BN (F-43m), Cr on B's site, charge -1, spin 2, about Cs symmetry, nucleus: B with 4 N at 1.51 to 1.58 Å, 2.61 Å from the atom with the most spin, mean of 2 alike
functional: r2SCAN on HSE06 geometries
nuclear quadrupole coupling constant of ¹¹B: -0.45 MHz
integrated spin magnetization in the atom's Voronoi volume: 0.025 electrons